DFT results

- F-43m AlP(110) on Pmc21 InGaN2(100) [wurtzite (11-20)]: r2SCAN+rVV10 interfacial work of separation 1.66 J/m2, shortest film–substrate distance 1.81 angstrom, interface dipole 1.37 eV